Simulation summary

[PBEsol on r2SCAN+rVV10 geometries] a free-standing (-111) film of 6 cation layers cut from monoclinic (P21/c) HfO2, bare, doped with 1 Ca for Hf and 1 O vacancy per 44 Å² cell, dopants in the second cation layer (remark: not checked against measurements; includes a move of the O vacancy to the surface): solution energy per calcium atom from rock-salt CaO, releasing monoclinic HfO₂ = 0.612 eV per Ca, change in vacuum-level offset upon doping (face nearer the dopants minus far face) = -0.69 eV
[LDA on r2SCAN+rVV10 geometries] unsupported (001) nanosheet comprising 6 cationic layers of orthorhombic Pca21-ZrO₂, polar along c, 1×2 in-plane supercell, 2 ion pairs adsorbed (OH⁻ on the positive side, H⁺ on the negative side), 1 substitutional calcium on zirconium sites and 1 oxygen vacancy per 53 Å² supercell, dopants in the cation plane nearest the negative polar surface (remark: not checked against measurements; includes a lasting rearrangement of the host): solution energy per calcium atom from rock-salt CaO, releasing monoclinic ZrO₂ = -0.908 eV per Ca